Computed values

the gas-phase reaction [InMe2(OAc)]2 → 2 InMe2(OAc)
functional: r2SCAN-D4//PBE0-D3(BJ)
remark: not checked against measurements
reaction enthalpy for dissociation at 298 K: 87.1 kJ mol⁻¹

monoclinic HfO₂, substitutional C impurity at the O site neighboring a substitutional F impurity at the O site, charge -1, on the O site with 4 Hf at 2.14 to 2.25 Å and the O site with 3 Hf at 2.04 to 2.14 Å, atom: F with 3 Hf at 2.08 to 2.34 Å, 3 O at 2.54 to 2.68 Å and 1 C at 2.60 Å, part of the defect
functional: HSE06 ΔSCF on r2SCAN geometries
remark: such values missed their lab check, which had only other elements
F 1s XPS chemical shift vs. F on the O site (q = +1): -0.99 eV

gas-phase reaction Fe(dmap)2 → Fe(dmap) + dmap, dmap: 1-dimethylamino-2-propoxo
functional: a collision-limit estimate on r2SCAN-D4//PBE0-D3(BJ)
remark: not checked against measurements; the functionals disagree widely; a ground state's spin is unsure
upper-bound log10 k(p→∞) at 200 °C, with k in s⁻¹: -25.8
upper-bound log10 k(p→∞) at 300 °C, with k in s⁻¹: -17.6
upper-bound log10 k(p→∞) at 400 °C, with k in s⁻¹: -11.8

bare (100) face of TiN, reaction [C2H5O]* + Ru(dmbd)(CO)3 → [C2H5O]Ru(dmbd)(CO)2* + CO (Ru(dmbd)(CO)3 = tricarbonyl(2,3-dimethylbutadiene)ruthenium) at a full inhibitor layer of ethanol (bound by EtOH → C2H5O* + ½ H2; 6.7 per nm²), supercell area of 1.78 nm²
functional: rev-vdW-DF2//r2SCAN+rVV10
remark: not checked against measurements; from a constrained structure, not a true saddle
ETS relative to the separated reactants: 5.39 eV
activation barrier relative to the adsorbed state: 5.77 eV

4H-SiC, substitutional Cr impurity at the Si site, 4H polytype, charge 0, spin 1, on the quasi-cubic site of Si, about C3v symmetry
functional: HSE06
sum of C atomic spin populations: -0.31 electrons
sum of Cr atomic spin populations: 2.21 electrons
sum of Si atomic spin populations: 0.10 electrons

InGaZnO₄ in the amorphous state, O atom (neighbours Zn at 1.95 Å (which has 5 O), In at 2.10 Å (6 O), In at 2.10 Å (5 O); H at 2.25 Å; 2.25 Å from the defect) at an O vacancy holding one H (charge -1; as H on metal; the missing O was bonded to 3 In and 1 Zn; nearest metals Zn at 1.6 Å, In at 1.9 Å, In at 2.4 Å, In at 2.4 Å and Ga at 3.5 Å)
functional: LAK on r2SCAN geometries
remark: such values missed their lab check; a learned potential made the glass; metals trap two of the electrons, and in HSE06 such forms are almost never as stable as charge +1
C_Q(¹⁷O): 3.84 MHz
EFG tensor asymmetry: 0.43

SiO₂(101) (α-cristobalite, single SiOH: 4.9 nm⁻²), C atom (in C6H17HfN2O; bonded to 3 H and C; one of 2 alike) of the adsorbed product of the step O-Hf(NEtMe)3* + H2O → O-Hf(NEtMe)2(OH)* + HNEtMe (earlier: Hf(NEtMe)4 binds at O-H and loses NEtMe as HNEtMe), θ = 0.61 nm⁻²
functional: r2SCAN ΔSCF on r2SCAN+rVV10 geometries
remark: its lab check passed, but had no case like this; the product may have lower forms
C 1s core-level binding energy (CLBE, from the surface's pre-adsorption vacuum level, aligned to one measured peak): 289.69 eV

second transition state in the aqueous cleavage of the Si-Si bond of Si(OH)-Si across the dimer of a nine-atom cage cut from Si(100) and capped with H (a cluster model of silicon) by F⁻, 3 further explicit waters, etchant at 1 mol/L, associative path; at this point: Si-Si breaks
functional: ωB97M-V/SMD//B3LYP-D4
WBI(Si–Si_leaving): 0.21
IAO charge on the central Si atom: 1.05 e
IAO charge on the leaving Si: -0.39 e